Computed values

1. cubic BAs in F-43m, Ga incorporated on the B sublattice (Ga_B), charge state q = 0: r2SCAN + T-matrix (remark: not checked against measurements) lowest resonance frequency in phonon scattering from the phase shifts, including broad resonances 3.8 THz
2. Al1 N1, Mo in an interstitial position (Mo_i), charge state q = 0: HSE06 (partly with r2SCAN force constants) + T-matrix (remark: not checked against measurements; from a small supercell, whose images affect the defect strongly) lowest resonance frequency in phonon scattering from the phase shifts, including broad resonances 6.8 THz
3. corundum (Al2O3), Mo incorporated on the Al sublattice (Mo_Al), defect charge of +3: HSE06 (partly with r2SCAN force constants) + T-matrix (remark: not checked against measurements; the defect's scattering is probably a little low; a charged defect's resonance can depend on the cell's size) lowest resonance frequency in phonon scattering from the phase shifts, including broad resonances 4.1 THz
4. zinc blende GeSi, Nb incorporated on the Ge sublattice (Nb_Ge), ordered cell, defect charge -1, 2S = 2: HSE06 (partly with r2SCAN force constants) + T-matrix (remark: not checked against measurements; leaves out scattering by the defect's spin or reorientation; from a small supercell, whose images affect the defect strongly; the real, disordered material conducts heat much less well) lowest resonance frequency in phonon scattering from the phase shifts, including broad resonances 2.4 THz
5. cubic BP, Cr in an interstitial position (Cr_i), charge state q = 0: r2SCAN + T-matrix (remark: not checked against measurements) lowest resonance frequency in phonon scattering from the phase shifts, including broad resonances 7.3 THz
6. C in Fd-3m, interstitial N, neutral, 1 unpaired electron: r2SCAN + T-matrix (remark: not checked against measurements; leaves out scattering by the defect's spin or reorientation) lowest resonance frequency in phonon scattering from the phase shifts, including broad resonances 11 THz
7. wurtzite GaN in P63mc, interstitial Fe, charge +3, 5 unpaired electrons: HSE06 (partly with r2SCAN force constants) + T-matrix (remark: not checked against measurements; the defect's scattering is probably a little low; a charged defect's resonance can depend on the cell's size; leaves out scattering by the defect's spin or reorientation) lowest resonance frequency in phonon scattering from the phase shifts, including broad resonances 2.8 THz
8. As1 Ga1, O incorporated on the As sublattice (O_As), defect charge of +1: PBEsol (partly with r2SCAN force constants) + T-matrix (remark: not checked against measurements; the defect's scattering is probably a little low; a charged defect's resonance can depend on the cell's size) lowest resonance frequency in phonon scattering from the phase shifts, including broad resonances 3.2 THz
9. baddeleyite-type HfO2, Au incorporated on the Hf sublattice (Au_Hf), q = -3, Au displaced from the lattice site on relaxation, similar to a vacancy–interstitial complex: HSE06 (partly with r2SCAN force constants) + T-matrix (remark: not checked against measurements; the defect's scattering is probably a little low; a charged defect's resonance can depend on the cell's size; the host's anharmonic force constants fit less well than usual) lowest resonance frequency in phonon scattering from the phase shifts, including broad resonances 1.7 THz
10. 4H-SiC in P63mc, Mg in an interstitial position (Mg_i), 4H polytype, charge state +2: PBEsol (partly with r2SCAN force constants) + T-matrix (remark: not checked against measurements; the defect's scattering is probably a little low; a charged defect's resonance can depend on the cell's size; from a small supercell, whose images affect the defect strongly) lowest resonance frequency in phonon scattering from the phase shifts, including broad resonances 8.1 THz
11. Si, O substitutional (O_Si), off-site O (O_i-vacancy-like), q = -1, total spin moment 1 μB: r2SCAN + T-matrix (remark: not checked against measurements; leaves out scattering by the defect's spin or reorientation) lowest resonance frequency in phonon scattering from the phase shifts, including broad resonances 2.9 THz
12. O1 Zn1, Al incorporated on the Zn sublattice (Al_Zn), defect charge of +1: r2SCAN + T-matrix (remark: not checked against measurements; the defect's scattering is probably a little low; a charged defect's resonance can depend on the cell's size) lowest resonance frequency in phonon scattering from the phase shifts, including broad resonances 5.3 THz
13. Mg1 O1, B incorporated on the Mg sublattice (B_Mg), neutral charge state, spin S = 1/2, off-site relaxation of boron: PBEsol (partly with r2SCAN force constants) + T-matrix (remark: not checked against measurements; leaves out scattering by the defect's spin or reorientation) lowest resonance frequency in phonon scattering from the phase shifts, including broad resonances 6.4 THz
14. α-Ga2O3, As incorporated on the O sublattice (As_O), q = +5, As displaced from the lattice site on relaxation, similar to a vacancy–interstitial complex: PBEsol (partly with r2SCAN force constants) + T-matrix (remark: not checked against measurements; the defect's scattering is probably a little low; a charged defect's resonance can depend on the cell's size) lowest resonance frequency in phonon scattering from the phase shifts, including broad resonances 1.6 THz